Calculated properties

r²SCAN+rVV10 run on orthorhombic BN (Fmm2), neutral hydrogen interstitial, B-rich limit, 24-atom supercell (remark: doubtful: it includes the strain energy of another functional's geometry) finished: formation enthalpy = 3.4 eV
SevenNet-0+D3(BJ) (machine-learned potential) run on tetragonal GaBSb2 (P-4m2), neutral boron self-interstitial, 32 atoms per supercell, pure elements as reference finished: formation enthalpy = 2.0 eV
PBE run on cubic CuTe2 (Pa-3), neutral copper-on-tellurium antisite, Te-rich limit, 24-atom supercell finished: formation enthalpy = 0.8 eV
PBE run on trigonal WNb2CN2 (P3m1), neutral niobium-site vacancy (next to 3 C and 3 N), 24 atoms per supercell, pure elements as reference finished: formation enthalpy = 4.1 eV